bare Ru(0001), reaction Ru(chd)(CO)3 → C9H7O3Ru* + H* (by C-H scission; Ru(chd)(CO)3 = tricarbonyl(1,3-cyclohexadiene)ruthenium) at a full inhibitor layer of butanal (bound by butanal → C4H7O* + ½ H2; 3.8 per nm²), less one molecule per cell,, 1.57 nm² cell by optB88-vdW//r2SCAN+rVV10 (remark: not checked against measurements; an unconfirmed saddle; the inhibitors move aside, over an unknown barrier) → transition-state energy (relative to the separated reactants) 0.00 eV, activation barrier (from the adsorbed state) 0.88 eV, shift of the transition-state energy by the inhibitor (inhibited less uninhibited surface, each at its best site) 2.14 eV
bare W(110), reaction MoF6 → MoF5* + F* at a full inhibitor layer of bis(dimethylamino)dimethylsilane (bound by SiMe2(NMe2)2 → SiC4H12N* + C2H6N*; 1.3 per nm²), 1.48 nm² cell by optB88-vdW//r2SCAN+rVV10 (remark: not checked against measurements; an unconfirmed saddle; other bonds change too; the inhibitors move aside, over an unknown barrier) → transition-state energy (relative to the separated reactants) -2.48 eV, activation barrier (from the adsorbed state) 0.06 eV, shift of the transition-state energy by the inhibitor (inhibited less uninhibited surface, each at its best site) 0.22 eV
amorphous SiO2 with 4.1 OH per nm², reaction O-H* + HfCl4 → O-HfCl3* + HCl at a full inhibitor layer of bis(dimethylamino)dimethylsilane (bound by SiMe2(NMe2)2 + H* → SiC4H12N* + C2H7N; 2.1 per nm²), 1.45 nm² cell by optB88-vdW//r2SCAN+rVV10 (remark: not checked against measurements; one patch of a glass that a learned potential made; the slab has a lower form; the top may be a constrained point on the way into the layer) → transition-state energy (relative to the separated reactants) -0.53 eV, shift of the transition-state energy by the inhibitor (inhibited less uninhibited surface, each at its best site) 0.16 eV
a-HfO$_2$ with an OH site density of 6.7 sites/nm², reaction O-H* + HfCp(NMe2)3 → O-Hf(C5H5)(NMe2)2* + HNMe2 (HfCp(NMe2)3 = (cyclopentadienyl)tris(dimethylamido)hafnium) at a full inhibitor layer of butanethiol (bound by BuSH + OH* → C4H9S* + H2O; 3.3 per nm²), less one molecule per cell,, surface cell area 1.19 nm² by r2SCAN+rVV10 (remark: not checked against measurements; an unconfirmed saddle; one patch of a glass that a learned potential made) → transition-state energy (relative to the separated reactants) -0.68 eV, activation barrier (from the adsorbed state) 0.10 eV, shift of the transition-state energy by the inhibitor (inhibited less uninhibited surface, each at its best site) 1.05 eV
amorphous Si3N4 with 4.3 NH2 and 4.3 NH per nm², reaction [C6H4N3]* + MoCl5 → Cl* + [C6H4N3]MoCl4 at a full inhibitor layer of benzotriazole (bound by benzotriazole + NH2* → C6H4N3* + NH3; 3.4 per nm²), 1.16 nm² cell by rev-vdW-DF2//r2SCAN+rVV10 (remark: not checked against measurements; from a constrained structure, not a true saddle; its edge-sharing tetrahedra may be unusually reactive; one patch of a glass that a learned potential made; the slab has a lower form) → transition-state energy (relative to the separated reactants) 0.68 eV, activation barrier (from the adsorbed state) 1.33 eV
a-Al$_2$O$_3$ with an OH site density of 7.2 sites/nm², reaction [C2H5S]* + MoO2Cl2 → Cl* + [C2H5S]MoO2Cl at a full inhibitor layer of ethanethiol (bound by EtSH + OH* → C2H5S* + H2O; 4.5 per nm²), less one molecule per cell,, surface cell area 1.11 nm² by optB88-vdW//r2SCAN+rVV10 (remark: not checked against measurements; one patch of a glass that a learned potential made; the slab has a lower form) → transition-state energy (relative to the separated reactants) -0.63 eV, activation barrier (from the adsorbed state) 0.51 eV, reaction energy (from the separated reactants to the adsorbed products) -1.18 eV, reaction energy (from the separated reactants to the separated products) -0.24 eV
a-TiO$_2$ with an OH site density of 4.1 sites/nm², reaction O-[C3H9Si]* + Ru(EtCp)2 → O-Ru(EtCp)* + [C3H9Si]EtCp (Ru(EtCp)2 = bis(ethylcyclopentadienyl)ruthenium) at a full inhibitor layer of (dimethylamino)trimethylsilane (bound by SiMe3(NMe2) + H* → SiC3H9* + C2H7N; 3.4 per nm²), surface cell area 1.46 nm² by r2SCAN+rVV10 (remark: not checked against measurements; a higher saddle may lie on the way; one patch of a glass that a learned potential made) → transition-state energy (relative to the separated reactants) 3.33 eV, activation barrier (from the adsorbed state) 4.07 eV